Calculated properties

| Compound | Symmetry | Case | Functional | Remark | Result |
|---|---|---|---|---|---|
| monoclinic O2Zr | - | Ba incorporated on the Zr sublattice (Ba_Zr) | PBE0 | - | metastable transition level above valence band (-1/-2) 1.83 eV |
| AgSe2Tm | P212121 | - | r2SCAN with HSE06 band edges | - | n type limit below conduction band 1.23 eV |
| AgGdGe(0001) surface | P-62m | outermost layer Ag3Ge2, subsurface Gd3Ge | r²SCAN | - | work function 4.77 eV |
| B2MoO9Pr2 | P-1 | Be incorporated on the B sublattice (Be_B), on the 2i (0.24, 0.75, 0.84) site | r2SCAN with HSE06 band edges | 4f levels left out | transition level above valence band (+1/0) 1.26 eV; transition level below conduction band (+1/0) 3.48 eV; transition level above valence band (0/-1) 1.26 eV; transition level below conduction band (0/-1) 3.48 eV |